DFT results

crystalline Si3Ge (P-4m2) with 1.9×10²⁰ cm⁻³ of C impurities at 0.521% Si-site occupancy, ordered alloy, supercell with periodic neutral dopants, site neighbouring 4 Si, lattice constants from r2SCAN for the undoped host, -42m site, no spin-orbit by r2SCAN (remark: not checked against measurements; another form is close in energy, and other methods may prefer it) → rms electron–impurity matrix element times supercell volume at momentum transfer 0.40 Å⁻¹, 0.20 eV from the band edge 30 eV Å³
Pb-doped 4H-SiC (P6₃mc, 1.3×10²¹ cm⁻³, 2.78% of Si sites substituted), periodic supercell, dopant charge state q = 0, h site next to 4 C, undoped r2SCAN cell parameters, site point group 3m, SOC not included by r2SCAN (remark: not checked against measurements; another form is close in energy, and other methods may prefer it) → rms electron–impurity matrix element times supercell volume at momentum transfer 0.79 Å⁻¹, 0.40 eV from the band edge 18 eV Å³
crystalline Si3Ge (P-4m2) with 7.5×10²⁰ cm⁻³ of Ti impurities at 6.25% Ge-site occupancy, long-range-ordered alloy, regularly spaced neutral dopants, constrained to the pristine r2SCAN cell, no SO coupling by HSE06 on r2SCAN geometries (remark: not checked against measurements) → rms electron–impurity matrix element times supercell volume at momentum transfer 0.57 Å⁻¹, 0.21 eV from the band edge 92 eV Å³
crystalline InGaZnO4 (R3m) containing 7.7×10²⁰ cm⁻³ of substitutional La on 6.25% of the Ga positions, crystalline, separate Ga and Zn layers, periodic dopants (q = 0), undoped r2SCAN cell, w/o SOC by LAK on r2SCAN geometries (remark: not checked against measurements) → rms electron–impurity matrix element times supercell volume at momentum transfer 0.60 Å⁻¹, 1.09 eV from the band edge 44 eV Å³